Computed values

ZrOS (R-3m, #166), compare: structure
functional: PBE against the same structure
ΔE_PBE relative to the trial's reported lower-energy structure: 57 meV/atom

zirconium vanadium arsenide (ZrV4As2) (P42/mnm, #136)
functional: PBEsol
density: 7.05 g/cm³
electronic DOS g(E_F): 0.73 per eV per atom

β-NaLiSO4
functional: r2SCAN
density: 2.55 g/cm³
energy above the lowest-energy combination of other phases: -3 meV/atom
atomisation energy per atom: 4.43 eV atom⁻¹
expt.: density = 2.54 g/cm³ (hexagonal)

LuYTaVO8 (I-4), gap: HSE06, wavelength: 589, thickness: 500
functional: r²SCAN with independent particles and HSE06's gap, at long wavelengths
long-wavelength refractive index (IPA): 2.11
long-wavelength birefringence in the independent-particle approximation: 0.085